Calculated properties

DFT-LDA predicts that a sheet of InGa2TeSe2 (+3% uniaxial strain in its plane, at right angles to a shortest lattice vector, other dimensions held) has a hole mass (harmonic mean over directions) of 0.221 m_e, an energy relative to the unstrained cell of 5.655 meV/atom and a uniaxial stress, positive in tension of 1.800 N/m.